First-principles data

ScAgCu2F8 in I-4 (+1.2% (001) biaxial strain) was studied in HSE06, where its magnetization M equals 0.17 Bohr magnetons per atom.
Within r2SCAN-L, Bi2Ir2O7 in Fd-3m (-1.5% biaxial strain in the (111) plane) is found to have a volume of 12.6 Å3/atom.
Within M06-SX, Y4N2STeSe in P-1 (P-1 site ordering, fraction of unlike pairs = 60%) (remark: doubtful: it includes the strain energy of another functional's geometry) is found to have a ΔE relative to the Cm configuration of 5.762 meV per atom.
Zn2MnPN4 in Amm2 was studied in r2SCAN-L (remark: doubtful: it includes the strain energy of another functional's geometry), where its E_form equals -0.43 eV atom⁻¹.